First-principles data

[r²SCAN+rVV10] amorphous Zr63Si29Ti8 oxide (remark: a learned potential made the glass): mass density (ρ) = 4.418 g/cc, Young's modulus E = 105.580 GPa, average cation CN = 5.575, mean bond length = 2.009 Å, energy of formation from the elements = -3.397 eV/atom
[r²SCAN+rVV10] (Ta2O5)0.408(SiO2)0.408(ZrO2)0.183 glass (remark: a learned potential made the glass): mass density (ρ) = 5.858 g/cc, Young's modulus E = 89.554 GPa, average cation CN = 5.167, mean bond length = 1.898 Å, energy of formation from the elements = -3.069 eV/atom
[r²SCAN+rVV10] (Bi2O3)0.205(TiO2)0.084(TeO2)0.711 glass (remark: a learned potential made the glass): mass density (ρ) = 6.49 g/cc
[a learned potential] (MgO)0.506(Al2O3)0.176(SiO2)0.318 glass: mass density (ρ) = 2.740 g/cc, atomic density = 81.759 atoms/nm³, average cation coordination = 4.427
[r²SCAN+rVV10] amorphous Zn51Ga25Al12In12 oxide (remark: a learned potential made the glass): mass density (ρ) = 5.328 g/cc, Young's modulus E = 100.032 GPa, average cation CN = 4.461, mean bond length = 1.966 Å, energy of formation from the elements = -1.924 eV/atom
[r²SCAN+rVV10] Si0.81La0.1B0.09O0.316N1.059 glass (remark: a learned potential made the glass): mass density (ρ) = 3.272 g/cc, Young's modulus E = 160.815 GPa, average cation CN = 4.149, mean bond length = 1.842 Å, energy of formation from the elements = -1.510 eV/atom
[a learned potential] (SiO2)0.616(Ta2O5)0.258(TiO2)0.126 glass: mass density (ρ) = 4.209 g/cc, atomic density = 63.427 atoms/nm³, average cation coordination = 4.572
[r²SCAN+rVV10] (SiO2)0.446(HfO2)0.411(Al2O3)0.143 glass (remark: a learned potential made the glass): mass density (ρ) = 4.98 g/cc